Relaxed structures from a DFT study of these cases:
- an O vacancy with 2 N in place of 2 O beside it near the interface of amorphous SiO2 on amorphous InGaZnO4
- an O vacancy near the interface of amorphous SiO2 on amorphous InGaZnO4

They can include metastable forms and reference structures, such as a clean host or a free molecule. Learned potentials proposed many of the starting structures, and made any amorphous part.

A periodic cell (Ga20In20N2O147Si35Zn20, charge +3, net moment 1 μB), relaxed in r2SCAN:
244
Lattice="11 0 0 0 11 0 0 0 26.3236" pbc="T T T"
Si 9.284 10.135 0.096
O 7.588 10.013 0.207
O 4.609 10.332 0.376
O 9.735 0.587 0.501
O 6.696 1.94 0.47
O 1.563 7.516 0.537
O 4.611 3.801 0.614
Zn 0.476 5.837 0.563
Zn 8.799 2.179 0.716
O 2.065 2.606 0.743
Ga 6.275 0.204 0.778
O 1.889 10.46 0.793
In 5.45 5.828 0.928
O 9.588 6.023 1.099
O 9.995 9.071 1.135
O 6.782 7.433 1.197
Ga 0.844 8.9 1.827
Zn 2.982 4.018 1.912
In 8.74 7.606 2.057
In 1.738 1.13 2.15
O 9.114 3.212 2.302
O 1.078 4.888 2.258
Zn 4.459 9.605 2.421
O 6.084 10.99 2.572
O 4.33 5.552 2.684
O 2.466 8.623 2.84
Ga 10.684 3.815 2.957
O 3.395 0.101 3.173
O 6.067 3.103 3.182
O 10.775 7.677 3.179
O 0.618 10.498 3.153
O 3.195 2.718 3.348
Zn 3.518 7.144 3.537
O 0.598 2.304 3.591
Zn 7.88 2.691 3.647
In 4.939 1.448 3.763
Ga 5.58 4.731 3.828
O 8.127 8.706 3.829
Zn 0.726 6.134 3.893
O 4.987 8.411 3.903
O 7.095 5.829 4.018
Zn 7.276 10.464 4.045
Ga 2.173 10.042 4.137
O 8.522 0.939 4.377
O 10.249 4.808 4.535
Zn 6.614 7.616 4.58
In 10.653 0.748 4.688
O 2.38 6.342 4.896
Ga 2.446 2.425 5.002
In 9.928 8.4 4.965
O 5.731 0.084 5.3
O 1.898 0.705 5.406
O 4.855 4.931 5.517
O 7.341 3.312 5.63
O 4.317 2.305 5.739
In 8.28 5.263 5.658
O 2.705 9.167 5.662
Zn 4.797 9.304 5.716
O 10.859 9.99 5.841
O 1.886 3.745 6.195
Zn 10.894 3.889 6.21
Ga 3.129 5.137 6.155
O 0.239 7.181 6.203
O 10.255 2.038 6.333
In 8.095 1.449 6.444
O 8.635 7.335 6.36
Ga 1.966 7.698 6.501
O 6.091 7.999 6.556
Ga 5.624 3.62 6.708
Ga 4.72 0.899 6.904
O 8.259 10.394 6.978
O 9.569 4.948 7.328
In 2.053 10.661 7.286
O 3.184 6.54 7.371
Ga 7.626 8.697 7.483
O 4.307 10.193 7.465
O 6.168 1.816 7.602
O 6.715 5.03 7.583
Zn 10.087 10.064 7.645
Zn 5.306 6.621 7.732
Ga 10.164 6.808 7.683
O 4.144 4.098 7.96
O 3.119 1.342 8.101
O 1.745 8.736 8.217
Zn 10.551 1.876 8.325
O 8.598 2.322 8.396
Ga 2.666 3.057 8.507
O 0.402 0.149 8.551
Ga 8.059 4.134 8.594
O 9.479 8.374 8.562
O 0.82 3.308 8.866
O 0.549 6.22 8.856
O 6.971 9.074 9.199
Ga 6.882 1.535 9.328
O 4.537 7.619 9.34
In 2.415 7.054 9.431
In 4.88 9.641 9.396
Ga 10.977 4.723 9.723
O 6.74 3.332 9.909
Zn 5.009 4.259 9.914
O 9.129 4.931 9.877
Zn 1.082 9.721 10.015
O 5.381 0.516 10.146
O 3.351 3.091 10.333
In 8.73 9.136 10.466
O 7.978 0.746 10.607
O 2.981 10.139 10.639
O 3.599 5.685 10.725
O 6.426 5.934 10.658
In 3.405 1.125 10.929
O 10.481 10.297 11.027
Ga 4.986 6.911 11.058
Ga 8.136 5.789 11.246
O 1.53 8.04 11.17
O 0.606 4.99 11.467
O 9.87 2.487 11.577
Zn 2.466 4.313 11.597
O 9.254 7.24 11.558
Zn 6.646 10.864 11.646
Ga 10.775 0.944 11.737
In 7.79 2.634 11.807
O 1.469 1.657 11.993
O 4.768 8.403 12.086
O 7.416 9.141 12.146
O 5.876 2.145 12.334
O 8.231 4.513 12.528
In 0.302 6.959 12.475
Zn 10.208 4.122 12.564
In 2.806 8.982 12.716
O 3.763 0.882 13.053
Zn 8.633 8.081 13.333
Si 5.282 1.257 13.541
O 2.675 4.136 13.545
O 2.277 6.812 13.488
O 10.403 8.741 13.478
O 6.08 10.827 13.536
Ga 5.853 8.943 13.552
O 4.729 5.971 13.688
O 10.348 0.634 13.759
O 1.504 10.21 13.823
In 2.224 1.98 13.916
O 10.173 5.82 13.862
O 8.06 1.978 14.146
Si 3.12 5.6 14.157
Si 10.968 10.052 14.229
N 7.094 7.652 14.393
O 5.734 5.275 14.512
O 4.166 9.108 14.519
O 10.211 3.342 14.552
Si 9.565 1.826 14.68
O 5.168 2.129 14.882
Si 9.735 4.905 15.12
In 6.779 3.267 15.261
Si 6.868 6.231 15.374
N 8.042 4.98 15.531
O 10.366 9.953 15.733
O 3.182 5.626 15.752
O 1.964 1.943 15.866
Si 4.087 9.622 16.07
O 9.707 1.396 16.223
O 10.775 5.212 16.291
O 5.409 10.531 16.303
O 2.768 10.474 16.435
O 7.905 10.648 16.714
O 6.331 6.785 16.785
Si 9.506 10.859 16.773
Si 2.42 0.949 17.05
O 4.501 3.78 17.075
O 4.21 8.362 17.056
Si 3.438 5.023 17.227
Si 6.489 0.143 17.315
O 6.318 1.814 17.324
O 1.965 4.65 17.786
Si 0.423 5.209 17.759
Si 5.178 7.331 17.822
O 3.747 1.414 17.876
Si 4.924 2.487 17.97
O 1.241 0.922 18.135
O 4.232 6.066 18.18
O 0.412 6.749 18.271
O 10.027 10.581 18.252
O 10.479 4.277 18.656
O 6.287 10.655 18.834
Si 0.011 0.559 19.102
O 5.897 8.048 19.091
O 10.081 1.825 19.465
O 5.269 2.947 19.466
O 2.445 7.889 19.555
Si 0.981 7.208 19.711
Si 5.773 9.507 19.861
Si 10.311 3.339 19.953
O 4.199 9.703 20.181
O 0.555 10.86 20.426
O 3.11 4.049 20.482
O 0.038 8.279 20.475
O 1.134 5.874 20.596
Si 4.669 3.741 20.74
O 0.664 3.337 20.832
O 9.044 3.881 20.806
Si 3.244 8.561 20.8
O 5.408 5.17 20.931
Si 1.72 4.494 21.167
Si 0.611 9.541 21.341
O 6.533 9.642 21.27
O 4.073 7.422 21.595
O 2.144 9.229 21.775
O 4.848 2.868 22.077
Si 5.075 6.261 22.081
Si 8.739 3.846 22.39
O 6.485 6.918 22.466
O 7.431 2.958 22.671
O 1.91 4.724 22.745
O 10.779 9.789 22.678
Si 6.655 10.267 22.785
O 5.977 0.728 22.909
O 8.914 7.971 22.872
O 8.251 10.518 22.995
Si 5.999 2.321 23.071
O 10.083 3.319 23.106
O 8.514 5.331 23.05
Si 7.872 6.811 23.247
O 4.407 5.475 23.356
Si 9.387 9.448 23.378
Si 2.938 5.047 23.93
O 6.037 9.313 23.92
O 5.637 2.771 24.589
Si 10.546 3.413 24.654
O 0.719 2.319 24.846
O 2.959 3.69 24.826
O 2.439 6.35 24.771
O 7.624 6.887 24.863
O 9.625 9.504 24.971
O 2.861 9.11 25.134
O 2.993 0.941 25.233
O 10.911 4.92 25.202
Si 2.217 2.385 25.456
O 9.136 3.185 25.46
In 8.721 5.273 25.742
In 6.305 8.397 25.687
Si 2.788 7.592 25.753
Si 3.068 10.488 25.985
Si 5.89 3.217 26.116
O 6.836 4.554 26.263
O 4.347 7.341 26.271

A periodic cell (Ga20In20N2O147Si35Zn20, charge +4, net moment 2 μB), relaxed in r2SCAN:
244
Lattice="11 0 0 0 11 0 0 0 26.3236" pbc="T T T"
Si 9.285 10.143 0.088
O 7.593 10.022 0.204
O 4.618 10.33 0.373
O 9.739 0.594 0.512
O 6.71 1.948 0.471
O 1.566 7.518 0.53
O 4.627 3.806 0.618
Zn 0.482 5.839 0.55
Zn 8.804 2.187 0.72
O 2.076 2.606 0.742
Ga 6.28 0.213 0.774
O 1.897 10.457 0.785
In 5.464 5.833 0.922
O 9.591 6.021 1.078
O 10.001 9.082 1.126
O 6.781 7.448 1.203
Ga 0.853 8.907 1.806
Zn 2.997 4.019 1.903
In 8.747 7.61 2.036
In 1.743 1.131 2.14
O 9.129 3.204 2.312
O 1.086 4.892 2.25
Zn 4.458 9.617 2.405
O 6.087 0.001 2.569
O 4.339 5.558 2.681
O 2.459 8.629 2.838
Ga 10.7 3.821 2.957
O 0.621 10.513 3.142
O 3.395 0.109 3.173
O 6.076 3.104 3.194
O 10.775 7.675 3.161
O 3.213 2.737 3.356
Zn 3.521 7.15 3.513
O 0.619 2.316 3.602
Zn 7.885 2.693 3.65
In 4.942 1.452 3.764
Ga 5.576 4.732 3.828
O 8.131 8.704 3.822
Zn 0.738 6.144 3.87
O 4.984 8.422 3.885
O 7.098 5.821 4.019
Zn 7.287 10.466 4.027
Ga 2.171 10.046 4.132
O 8.528 0.943 4.374
O 10.257 4.815 4.534
Zn 6.606 7.614 4.536
In 10.659 0.754 4.678
O 2.386 6.353 4.885
In 9.934 8.391 4.947
Ga 2.445 2.431 4.996
O 5.742 0.088 5.299
O 1.904 0.713 5.414
O 4.86 4.933 5.526
O 7.35 3.314 5.646
In 8.29 5.262 5.65
O 2.713 9.175 5.658
Zn 4.804 9.306 5.696
O 4.32 2.308 5.755
O 10.869 9.986 5.808
Ga 3.126 5.146 6.136
O 1.895 3.748 6.205
Zn 10.903 3.891 6.198
O 0.25 7.183 6.196
O 10.254 2.042 6.334
In 8.101 1.444 6.441
O 8.648 7.331 6.367
Ga 1.977 7.702 6.489
O 6.088 7.987 6.529
Ga 5.627 3.621 6.712
Ga 4.739 0.894 6.896
O 8.27 10.39 6.968
O 9.572 4.938 7.331
In 2.079 10.665 7.282
O 3.192 6.539 7.366
Ga 7.628 8.686 7.437
O 4.324 10.19 7.458
O 6.181 1.811 7.606
O 6.716 5.016 7.613
Zn 10.108 10.062 7.604
Zn 5.302 6.622 7.72
Ga 10.179 6.806 7.675
O 4.164 4.095 7.986
O 3.142 1.331 8.148
O 1.765 8.736 8.214
Zn 10.577 1.875 8.313
O 8.609 2.299 8.422
O 0.417 0.144 8.528
Ga 2.686 3.056 8.522
O 9.539 8.387 8.549
Ga 8.082 4.124 8.584
O 0.839 3.297 8.894
O 0.555 6.209 8.851
O 6.997 9.035 9.159
Ga 6.883 1.525 9.322
In 2.413 7.053 9.424
O 4.543 7.613 9.36
In 4.928 9.621 9.37
Ga 10.981 4.72 9.724
O 6.753 3.302 9.949
Zn 5.028 4.279 9.894
O 9.127 4.928 9.886
Zn 1.093 9.721 9.985
O 5.416 0.48 10.148
O 3.388 3.087 10.358
In 8.783 9.186 10.389
O 7.988 0.684 10.594
O 3.567 5.695 10.732
O 6.388 5.899 10.697
O 2.993 10.123 10.653
In 3.412 1.109 10.903
O 10.522 10.326 11.016
Ga 4.958 6.902 11.084
Ga 8.121 5.798 11.234
O 1.501 8.04 11.163
O 0.594 4.989 11.475
O 9.852 2.475 11.574
Zn 2.457 4.305 11.597
O 9.21 7.265 11.557
Zn 6.663 10.918 11.726
Ga 10.805 0.954 11.757
In 7.795 2.679 11.82
O 1.484 1.692 12.003
O 4.774 8.395 12.134
O 7.525 9.272 12.064
O 5.978 1.882 12.305
O 8.235 4.538 12.537
In 0.286 6.963 12.486
Zn 10.211 4.123 12.57
In 2.765 8.999 12.686
O 3.765 0.85 13.052
Zn 8.597 8.135 13.285
O 2.69 4.143 13.547
O 2.264 6.817 13.483
O 10.379 8.743 13.484
Si 5.277 1.166 13.579
O 6.046 10.707 13.602
O 4.723 5.999 13.694
Ga 5.703 8.861 13.695
O 10.326 0.64 13.757
O 1.48 10.217 13.818
In 2.251 1.999 13.922
O 10.163 5.819 13.866
O 8.037 1.991 14.162
Si 3.113 5.614 14.159
Si 10.945 10.057 14.234
N 7.075 7.641 14.345
O 10.198 3.342 14.543
O 5.737 5.273 14.486
O 4.056 9.075 14.59
Si 9.548 1.83 14.682
O 5.173 2.138 14.835
Si 9.73 4.905 15.126
In 6.78 3.234 15.368
Si 6.859 6.222 15.361
N 8.031 4.979 15.542
O 10.341 9.964 15.735
O 3.185 5.64 15.754
O 1.96 1.95 15.865
Si 4.012 9.619 16.139
O 9.676 1.405 16.226
O 10.773 5.199 16.294
O 5.349 10.533 16.308
O 2.7 10.476 16.495
O 6.305 6.824 16.744
O 7.869 10.651 16.685
Si 9.473 10.866 16.773
Si 2.374 0.971 17.076
O 4.499 3.771 17.053
O 4.175 8.369 17.123
Si 3.438 5.023 17.223
Si 6.457 0.132 17.307
O 6.287 1.813 17.301
O 1.969 4.644 17.78
Si 0.422 5.196 17.765
Si 5.176 7.33 17.837
O 3.714 1.423 17.892
Si 4.896 2.49 17.978
O 1.178 0.985 18.138
O 4.255 6.045 18.18
O 0.407 6.735 18.277
O 9.984 10.6 18.255
O 10.483 4.251 18.652
O 6.271 10.654 18.825
Si 10.967 0.576 19.115
O 5.92 8.041 19.091
O 10.029 1.826 19.509
O 5.265 2.954 19.461
O 2.444 7.859 19.565
Si 0.973 7.194 19.72
Si 5.772 9.501 19.862
Si 10.3 3.343 19.97
O 4.196 9.686 20.163
O 0.548 10.853 20.408
O 3.104 4.048 20.475
O 0.035 8.274 20.474
O 1.112 5.858 20.605
Si 4.662 3.747 20.741
O 0.661 3.322 20.837
O 9.049 3.928 20.821
Si 3.24 8.552 20.8
O 5.402 5.175 20.926
Si 1.715 4.482 21.171
Si 0.609 9.541 21.332
O 6.531 9.649 21.266
O 4.079 7.428 21.605
O 2.143 9.234 21.765
O 4.846 2.872 22.076
Si 5.08 6.264 22.082
Si 8.739 3.859 22.402
O 6.497 6.913 22.457
O 7.429 2.971 22.667
O 1.918 4.713 22.748
O 10.78 9.798 22.669
Si 6.655 10.274 22.781
O 5.978 0.735 22.905
O 8.921 7.976 22.875
O 8.25 10.524 22.989
Si 5.999 2.327 23.068
O 10.08 3.313 23.11
O 8.52 5.333 23.1
Si 7.873 6.824 23.255
O 4.417 5.476 23.358
Si 9.39 9.458 23.37
Si 2.948 5.045 23.929
O 6.035 9.318 23.914
O 5.642 2.772 24.589
Si 10.562 3.405 24.649
O 0.735 2.315 24.842
O 2.973 3.692 24.831
O 2.443 6.347 24.769
O 7.617 6.91 24.87
O 9.634 9.525 24.964
O 2.87 9.109 25.126
O 3.008 0.941 25.232
O 10.921 4.919 25.191
Si 2.232 2.384 25.452
O 9.161 3.186 25.475
In 8.726 5.282 25.709
Si 2.794 7.591 25.745
In 6.294 8.412 25.688
Si 3.076 10.486 25.976
Si 5.902 3.223 26.112
O 6.85 4.559 26.255
O 4.35 7.343 26.273

A periodic cell (Ga20In20N2O147Si35Zn20, charge +3, net moment 1 μB), relaxed in r2SCAN:
244
Lattice="11 0 0 0 11 0 0 0 26.3236" pbc="T T T"
O 6.873 4.568 0.012
Si 9.29 10.153 0.109
O 7.596 10.032 0.22
O 6.691 1.943 0.439
O 4.611 10.337 0.378
O 9.748 0.608 0.5
O 1.567 7.522 0.538
O 4.617 3.821 0.589
Zn 0.482 5.842 0.572
Zn 8.803 2.2 0.68
O 2.063 2.609 0.736
Ga 6.271 0.215 0.788
O 1.893 10.464 0.79
In 5.455 5.845 0.943
O 9.595 6.033 1.092
O 9.994 9.09 1.15
O 6.78 7.454 1.203
Ga 0.844 8.903 1.831
Zn 2.983 4.018 1.912
In 8.741 7.612 2.047
In 1.733 1.135 2.149
O 9.107 3.213 2.283
O 1.071 4.885 2.262
Zn 4.45 9.605 2.433
O 6.077 10.993 2.581
O 4.32 5.547 2.681
O 2.46 8.625 2.846
Ga 10.674 3.814 2.952
O 0.613 10.507 3.139
O 3.385 0.102 3.178
O 6.055 3.082 3.178
O 10.772 7.666 3.163
O 3.187 2.719 3.354
Zn 3.508 7.141 3.548
O 0.586 2.305 3.59
Zn 7.869 2.67 3.619
In 4.928 1.435 3.784
Ga 5.562 4.71 3.823
O 8.103 8.689 3.824
Zn 0.714 6.128 3.909
O 4.979 8.405 3.909
O 7.08 5.805 4.015
Ga 2.156 10.049 4.143
Zn 7.262 10.45 4.061
O 8.501 0.939 4.369
O 10.23 4.791 4.537
Zn 6.59 7.588 4.58
In 10.633 0.753 4.678
O 2.377 6.324 4.898
In 9.905 8.389 4.937
Ga 2.438 2.423 5.01
O 5.722 0.065 5.32
O 1.875 0.707 5.414
O 4.837 4.896 5.503
O 7.311 3.298 5.646
In 8.268 5.234 5.65
O 2.709 9.167 5.655
Zn 4.784 9.28 5.747
O 4.298 2.273 5.756
O 10.863 9.974 5.782
O 0.22 7.164 6.147
O 1.87 3.74 6.207
Zn 10.879 3.873 6.217
Ga 3.133 5.135 6.186
O 10.206 2.029 6.339
O 8.619 7.313 6.348
In 8.058 1.436 6.449
Ga 1.948 7.691 6.473
O 6.068 7.958 6.564
Ga 5.596 3.611 6.71
Ga 4.707 0.867 6.928
O 8.255 10.368 6.898
O 9.538 4.923 7.335
In 2.062 10.643 7.29
O 3.182 6.567 7.362
Ga 7.603 8.691 7.445
O 4.308 10.168 7.515
O 6.136 1.809 7.628
O 6.664 4.994 7.639
Ga 10.143 6.809 7.634
Zn 10.087 10.054 7.567
O 4.089 4.098 7.929
Zn 5.287 6.666 7.861
O 3.093 1.33 8.122
O 1.682 8.726 8.162
Zn 10.515 1.861 8.327
O 8.55 2.287 8.445
O 0.37 0.14 8.507
Ga 2.621 3.056 8.486
O 9.497 8.39 8.519
Ga 8.015 4.105 8.612
O 0.513 6.223 8.791
O 0.771 3.301 8.854
O 6.983 9.086 9.151
Ga 6.803 1.526 9.364
In 2.379 7.075 9.404
O 4.491 7.578 9.455
In 4.891 9.562 9.473
Ga 10.911 4.748 9.658
Zn 4.954 4.341 9.869
O 9.051 4.928 9.895
O 6.668 3.299 9.993
Zn 1.007 9.752 9.964
O 5.362 0.466 10.179
O 3.334 3.06 10.306
In 8.774 9.195 10.376
O 7.915 0.715 10.646
O 3.432 5.629 10.614
O 2.883 10.145 10.567
O 6.276 5.934 10.682
In 3.316 1.101 10.843
O 10.475 10.389 11.036
O 1.428 8.084 11.099
Ga 8.004 5.811 11.229
O 0.528 5.002 11.385
Ga 4.777 6.752 11.383
Zn 2.349 4.262 11.535
O 9.14 7.258 11.541
O 9.728 2.458 11.662
Zn 6.61 10.884 11.755
Ga 10.763 0.985 11.867
In 7.675 2.724 11.897
O 4.704 8.559 12.043
O 7.536 9.295 12.031
O 1.422 1.794 12.064
O 5.927 1.804 12.41
In 0.245 7.007 12.417
Zn 10.162 4.137 12.505
O 8.174 4.587 12.574
In 2.682 9.054 12.672
O 3.647 0.675 12.95
O 4.568 6.147 13.167
Zn 8.488 8.112 13.264
O 2.661 4.237 13.474
O 2.115 6.943 13.504
O 10.255 8.743 13.511
Si 5.127 0.986 13.559
O 5.967 10.584 13.629
Ga 5.557 8.71 13.703
O 10.165 0.647 13.817
O 10.344 5.719 13.753
O 1.352 10.23 13.787
In 2.378 2.131 13.933
Si 3.195 5.77 13.936
Si 10.835 10.059 14.247
N 6.99 7.558 14.334
O 7.926 2.119 14.355
O 10.213 3.335 14.602
O 3.972 9.013 14.652
O 4.825 1.946 14.802
Si 9.467 1.88 14.779
Si 10.037 4.948 15.113
O 6.139 5.035 15.078
In 6.397 3.093 15.431
O 3.411 5.702 15.564
Si 7.067 6.248 15.555
O 1.919 1.876 15.843
N 8.511 5.336 15.799
O 10.314 9.955 15.783
O 0.172 5.236 16.185
Si 4 9.572 16.186
O 9.646 1.404 16.304
O 5.317 10.522 16.326
O 2.685 10.414 16.567
O 7.841 10.632 16.699
Si 9.444 10.858 16.81
O 4.534 3.699 16.949
O 6.623 7.059 16.882
Si 3.628 5.092 17.036
Si 2.336 0.931 17.069
O 4.274 8.36 17.195
Si 6.431 0.099 17.317
O 6.224 1.784 17.296
O 2.203 4.764 17.73
Si 0.643 5.236 17.719
O 3.649 1.424 17.923
Si 5.356 7.372 17.871
Si 4.835 2.476 17.986
O 4.528 5.994 18.042
O 1.14 0.941 18.132
O 0.498 6.757 18.262
O 9.921 10.6 18.31
O 10.684 4.252 18.557
O 6.264 10.667 18.849
Si 10.928 0.589 19.123
O 5.959 8.056 19.216
O 5.235 3.009 19.432
O 10.034 1.884 19.471
O 2.498 7.856 19.59
Si 1.013 7.218 19.72
Si 10.377 3.397 19.897
Si 5.795 9.534 19.923
O 4.219 9.721 20.221
O 0.066 8.311 20.445
O 0.492 10.905 20.448
O 3.123 4.117 20.506
O 1.103 5.887 20.621
Si 4.678 3.8 20.736
O 9.137 4.025 20.741
O 0.706 3.335 20.812
Si 3.258 8.58 20.829
O 5.424 5.224 20.927
Si 1.722 4.517 21.188
Si 0.606 9.572 21.335
O 6.566 9.723 21.312
O 4.067 7.457 21.662
O 2.143 9.281 21.758
O 4.89 2.899 22.047
Si 5.079 6.289 22.103
Si 8.789 3.919 22.321
O 6.479 6.958 22.493
O 7.479 3.011 22.553
O 10.797 9.785 22.692
O 1.899 4.738 22.766
Si 6.691 10.333 22.831
O 8.903 8.017 22.876
O 6.025 0.798 22.954
Si 6.062 2.396 23.043
O 8.532 5.378 23.02
O 8.288 10.574 23.035
O 10.112 3.373 23.064
Si 7.877 6.846 23.253
O 4.412 5.469 23.354
Si 9.404 9.477 23.4
Si 2.946 5.046 23.941
O 6.062 9.371 23.95
O 5.728 2.898 24.549
Si 10.551 3.431 24.623
O 0.72 2.333 24.826
O 2.973 3.679 24.816
O 2.454 6.347 24.786
O 7.631 6.898 24.869
O 9.643 9.511 24.991
O 2.867 9.113 25.132
O 2.993 0.942 25.227
O 10.914 4.928 25.202
Si 2.214 2.385 25.449
O 9.129 3.191 25.407
In 8.733 5.282 25.736
In 6.31 8.417 25.7
Si 2.796 7.598 25.759
Si 3.072 10.491 25.985
Si 5.915 3.251 26.111
O 4.356 7.354 26.276

A periodic cell (Ga20In20N2O147Si35Zn20, charge +1, net moment 1 μB), relaxed in r2SCAN:
244
Lattice="11 0 0 0 11 0 0 0 26.3236" pbc="T T T"
O 6.828 4.554 0.017
Si 9.245 10.126 0.123
O 7.553 10.004 0.221
O 6.636 1.924 0.408
O 4.567 10.334 0.371
O 9.687 0.593 0.486
O 1.52 7.517 0.549
O 4.567 3.808 0.568
Zn 0.447 5.832 0.585
Zn 8.756 2.191 0.68
O 2.03 2.6 0.72
Ga 6.227 0.196 0.77
O 1.85 10.463 0.789
In 5.404 5.826 0.949
O 9.56 6.036 1.105
O 6.749 7.424 1.192
O 9.945 9.08 1.181
Zn 2.933 3.997 1.925
Ga 0.807 8.874 1.871
In 8.698 7.594 2.084
In 1.707 1.123 2.152
O 9.016 3.259 2.252
O 1.03 4.87 2.263
Zn 4.447 9.56 2.448
O 6.067 10.964 2.565
O 4.286 5.514 2.688
O 2.461 8.593 2.839
Ga 10.609 3.801 2.933
O 3.378 0.066 3.151
O 6.019 3.067 3.154
O 10.752 7.643 3.188
O 0.599 10.447 3.153
O 3.113 2.658 3.335
O 0.457 2.241 3.471
Zn 7.841 2.661 3.629
Zn 3.494 7.113 3.582
In 4.909 1.406 3.752
Ga 5.555 4.695 3.827
O 8.084 8.679 3.843
O 4.973 8.364 3.93
O 7.067 5.799 4.013
Zn 0.69 6.094 3.951
Ga 2.16 10.026 4.136
Zn 7.231 10.434 4.083
O 8.478 0.922 4.368
O 10.198 4.77 4.531
Zn 6.591 7.571 4.647
In 10.624 0.729 4.678
O 2.36 6.312 4.922
In 9.893 8.387 4.97
Ga 2.486 2.393 5.056
O 5.673 0.015 5.296
O 1.854 0.685 5.367
O 4.825 4.879 5.499
O 7.304 3.285 5.614
O 4.325 2.254 5.703
In 8.24 5.227 5.676
O 2.686 9.146 5.657
Zn 4.762 9.239 5.785
O 10.833 9.973 5.832
O 1.838 3.752 6.114
Zn 10.866 3.865 6.226
Ga 3.128 5.104 6.223
O 0.204 7.155 6.174
O 10.229 2.014 6.321
O 8.601 7.301 6.34
In 8.081 1.435 6.452
Ga 1.936 7.672 6.501
O 6.067 7.943 6.602
Ga 5.59 3.594 6.712
Ga 4.691 0.837 6.912
O 8.237 10.361 6.923
O 9.531 4.921 7.345
In 2.025 10.623 7.284
O 3.176 6.551 7.375
Ga 7.591 8.692 7.511
O 4.292 10.141 7.53
O 6.136 1.78 7.585
O 6.673 4.994 7.6
Zn 10.062 10.042 7.644
Ga 10.119 6.802 7.666
O 4.062 4.058 7.897
Zn 5.298 6.653 7.918
O 3.067 1.337 7.95
O 1.684 8.712 8.184
Zn 10.521 1.854 8.341
O 8.575 2.298 8.387
O 0.374 0.132 8.534
O 9.419 8.367 8.546
Ga 2.652 2.988 8.568
Ga 8.002 4.088 8.621
O 0.797 3.295 8.83
O 0.482 6.204 8.815
O 6.931 9.079 9.201
Ga 6.784 1.467 9.331
In 2.371 7.028 9.416
O 4.475 7.565 9.473
In 4.819 9.56 9.534
Ga 10.909 4.707 9.685
O 6.687 3.272 9.894
Zn 4.982 4.277 9.938
O 9.044 4.864 9.938
Zn 1.078 9.742 10.053
O 5.321 0.477 10.151
O 3.369 2.985 10.333
O 7.942 0.668 10.544
O 3.459 5.563 10.549
In 8.682 9.173 10.486
O 6.287 5.899 10.678
O 2.929 10.182 10.704
O 10.475 10.334 11.03
O 1.498 8.04 11.107
In 3.46 1.105 11.167
Ga 7.996 5.749 11.287
O 0.563 4.98 11.384
Ga 4.788 6.709 11.402
O 9.922 2.488 11.505
Zn 2.397 4.25 11.546
O 9.147 7.189 11.549
In 7.852 2.526 11.732
Zn 6.587 10.87 11.705
Ga 10.836 0.945 11.806
O 1.501 1.698 12.099
O 4.765 8.497 12.078
O 7.42 9.186 12.156
O 5.926 2.004 12.279
In 0.252 6.978 12.392
Zn 10.218 4.086 12.555
O 8.04 4.434 12.592
In 2.786 8.895 12.801
O 4.465 5.932 13.07
O 3.8 1.04 13.281
Zn 8.564 8.052 13.328
O 10.339 8.735 13.444
O 2.508 4.215 13.497
O 2.099 6.925 13.526
Ga 5.829 8.912 13.634
O 6.058 10.806 13.623
Si 5.387 1.304 13.658
O 10.299 5.706 13.717
O 10.372 0.622 13.759
O 1.483 10.142 13.835
O 8.18 2.063 13.982
In 2.225 2.182 14.031
Si 3.141 5.71 13.957
Si 10.944 10.015 14.222
N 7.111 7.681 14.506
O 10.362 3.325 14.577
In 6.956 3.789 14.612
O 4.154 9.041 14.609
Si 9.608 1.855 14.663
O 5.523 2.327 14.861
Si 9.978 4.963 15.118
O 5.872 5.426 15.24
N 8.396 5.17 15.601
O 3.257 5.691 15.574
Si 7.117 6.331 15.684
O 10.332 9.93 15.725
O 1.935 1.838 15.946
Si 4.14 9.602 16.144
O 9.675 1.384 16.194
O 0.149 5.305 16.151
O 5.366 10.65 16.281
O 2.779 10.37 16.563
O 7.872 10.626 16.695
Si 9.461 10.854 16.743
O 4.414 3.697 16.967
Si 3.613 5.099 17.036
Si 2.446 0.873 17.126
O 6.835 7.066 17.114
O 4.482 8.414 17.166
Si 6.475 0.154 17.332
O 6.323 1.768 17.48
Si 0.615 5.32 17.681
O 2.168 4.875 17.775
O 3.76 1.391 17.927
Si 4.927 2.504 17.919
Si 5.445 7.356 17.914
O 4.526 6.033 18.005
O 1.282 0.835 18.235
O 0.441 6.838 18.248
O 9.986 10.618 18.236
O 10.644 4.348 18.533
O 6.322 10.521 18.813
Si 10.957 0.596 19.092
O 10.083 1.927 19.346
O 5.218 3.085 19.403
O 5.89 7.973 19.36
O 2.461 7.929 19.574
Si 0.981 7.276 19.698
Si 10.361 3.433 19.827
Si 5.794 9.502 19.939
O 4.224 9.756 20.258
O 0.03 8.352 20.448
O 3.097 4.171 20.529
O 0.352 10.958 20.506
O 1.084 5.953 20.614
Si 4.658 3.836 20.695
O 9.099 3.987 20.698
O 0.668 3.394 20.779
Si 3.226 8.631 20.822
O 5.393 5.265 20.939
Si 1.685 4.57 21.166
Si 0.555 9.609 21.345
O 6.558 9.726 21.341
O 3.979 7.483 21.686
O 2.106 9.353 21.737
O 4.869 2.927 22.016
Si 5.011 6.321 22.1
Si 8.754 3.918 22.274
O 7.458 3.002 22.542
O 6.399 6.996 22.537
O 10.769 9.763 22.73
O 1.825 4.771 22.759
Si 6.66 10.346 22.845
O 8.475 5.391 22.931
O 8.843 8.024 22.873
O 5.99 0.811 22.954
Si 6.025 2.411 23.013
O 10.071 3.399 23.052
O 8.257 10.584 23.087
Si 7.825 6.84 23.231
O 4.348 5.487 23.351
Si 9.365 9.467 23.42
Si 2.887 5.05 23.926
O 6.017 9.406 23.983
O 5.692 2.919 24.523
Si 10.501 3.437 24.611
O 0.668 2.335 24.817
O 2.921 3.668 24.785
O 2.401 6.332 24.81
O 7.607 6.866 24.856
O 9.606 9.464 25.015
O 2.82 9.101 25.14
O 2.941 0.931 25.211
O 10.86 4.928 25.209
Si 2.168 2.379 25.435
O 9.083 3.184 25.4
In 6.285 8.387 25.689
In 8.69 5.271 25.764
Si 2.75 7.589 25.771
Si 3.028 10.486 25.986
Si 5.867 3.242 26.092
O 4.313 7.344 26.282
